Calculated properties

## bare alpha-Al₂O₃(0001), top Al atom (originally bonded to 3 O) carrying 1 CH3COO (the surface has 1 H on its O atoms), surface area of 1.37 nm² per cell
r²SCAN+rVV10 results
outward displacement of the Al atom: 0.71 Å